Calculated properties

r2SCAN+rVV10 run on clean (10-10)-oriented GaN surface, reaction NH3(g) → NH2* + H* (dissociative adsorption; NH2 goes to the Ga atom and H to the N atom) at two top atoms that surface each other across a trough (bare Ga and bare N), 1.32 nm² cell finished: N-Ga distance at the transition state (a bond that the reaction forms) = 1.97 Å, H-N distance at the transition state (a bond that the reaction forms) = 1.29 Å, N-H distance at the transition state (a bond that the reaction breaks) = 1.33 Å, lower bound on the transition state's imaginary frequency = 1103 cm-1